Simulation summary

1. V5W2Cr (I4/mmm), (100) slab, 10.6-Å-thick slab: HISS work function 4.99 eV
2. Nb2CSe2 (P-3m1): rVV10 density of states within about 0.4 eV of the Fermi level 0.256 states/eV per atom
3. HfFe5 (F-43m): r2SCAN meta-GGA density of states within about 0.4 eV of the Fermi level 0.396 states/eV per atom, spin polarisation near the Fermi level -19.31 %, largest spin moment on one atom 3.038 μB
4. ordered Mg0.6Zn0.4 (C2/m), Al substitutional on Zn (Al_Zn), 1/12 substitution: r2SCAN meta-GGA density of states within about 0.4 eV of the Fermi level 0.289 states/eV per atom
5. Y2IrRh (P4/mmm), neutral Ir vacancy (V_Ir), 32 atoms/cell: r²SCAN+SOC density of states within about 0.4 eV of the Fermi level 0.448 states/eV per atom
6. ordered InP0.125As0.375Sb0.5 (Cm), Te substitutional on Sb (Te_Sb) (site 2 of 4), 1/12 substitution: r²SCAN+D3(BJ) (remark: doubtful: it includes the strain energy of another functional's geometry) substitution energy -0.09 eV
7. ordered In0.5Ga0.5Se (P3m1), 2D slab, 3L: r²SCAN+D3(BJ) mean distance to the nearest neighbour 2.555 Å, height between the outermost atoms 21.58 Å, mean spacing of the layers 8.257 Å
8. TiTaWAl (F-43m), Nb substitutional on Ti (Nb_Ti), 1/8 substitution: rev-vdW-DF2 (remark: doubtful: it includes the strain energy of another functional's geometry) substitution energy 0.71 eV
9. FeCo4Pd3Pt3Cu (Pm): HSE06 hybrid DFT (remark: doubtful: the cell isn't fully relaxed) density of states within about 0.4 eV of the Fermi level 0.266 states/eV per atom, spin polarisation near the Fermi level -28.11 %, largest spin moment on one atom 3.675 μB
10. Fe4CoPt3 (I4/mmm), (100) slab, 3.8-Å-thick slab: HISS (remark: doubtful: it includes the strain energy of another functional's geometry) surface energy 1.68 J/m2
11. Ti8C2N3 (C2/m): HSE06 hybrid DFT density of states within about 0.4 eV of the Fermi level 0.391 states/eV per atom
12. CoMoP2 (P6_3/mmc), neutral Co vacancy (V_Co), 32 atoms/cell: r2SCAN meta-GGA density of states within about 0.4 eV of the Fermi level 0.352 states/eV per atom
13. Au2Zn2In (I4/mmm): r2SCAN meta-GGA formation energy -0.19 eV/atom
14. ferroelectric LN, Te substitutional on Nb (Te_Nb), Te doping level: 7.14%: SCAN net spin moment of the cell 1 μB, largest spin moment on one atom 0.215 μB
15. YPt2Cu2 (I4/mmm): MACE-MPA-0 (machine-learned potential) formation energy -0.58 eV/atom
16. Pb4SnSe2Te3 (Imm2), (100) surface, 8.9 Å film: HSE12s electron affinity 3.71 eV